Calculated properties

Formula, System, Method, Remark, Result
Ru(0001) with one top-layer Ru atom replaced by Ta, -, rev-vdW-DF2, this method missed its lab check on pure metals, "substitution energy E_sub (Ta on the Ru site, elemental solid reference states) -0.98 eV; E_segr from a like site at 4.2 Å depth to this site (negative if exothermic) -0.35 eV"
Pt in place of one Si atom 0.6 Å below the Si-terminated C54-TiSi2(111) surface, axes a < b < c, RPBE on rescaled rev-vdW-DF2 geometries, "the same calculation in rev-vdW-DF2 missed its lab check on pure metals; the clean surface is partly reconstructed; metastable, as a structure with a displaced host atom lies lower", "substitution energy E_sub (Pt on the Si site, elemental solid reference states) 0.04 eV; E_segr from a like site at 4.4 Å depth to this site (negative if exothermic) -0.18 eV"
Cu in place of one Ir atom 2.2 Å below the Ir(111) surface, -, r²SCAN+rVV10 on rescaled rev-vdW-DF2 geometries, the same calculation in rev-vdW-DF2 missed its lab check on pure metals, "substitution energy E_sub (Cu on the Ir site, elemental solid reference states) 0.27 eV; E_segr from a like site at 4.4 Å depth to this site (negative if exothermic) -0.35 eV"
one Pt atom replacing one Si atom 1.9 Å under the Si-terminated (10-12) face of TaSi2, -, r²SCAN+rVV10 on rescaled rev-vdW-DF2 geometries, the same calculation in rev-vdW-DF2 missed its lab check on pure metals, "substitution energy E_sub (Pt on the Si site, elemental solid reference states) 0.69 eV; E_segr from a like site at 4.2 Å depth to this site (negative if exothermic) -0.34 eV"